compound  system  functional  remark  ¹⁷O quadrupolar coupling constant C_Q [MHz]
a-InGaZnO₄ obtained at a quenching rate of 3 K ps⁻¹  O atom (bonded to 1 In, 1 Ga and 1 Zn; 3.88 Å from the defect) at an O vacancy (charge 0; the missing O was bonded to 2 In and 1 Zn; nearest metals Zn at 1.6 Å, In at 1.9 Å, In at 1.9 Å, Ga at 3.3 Å and Zn at 3.6 Å)  LAK on r2SCAN geometries  such values missed their lab check; a learned potential made the glass  3.06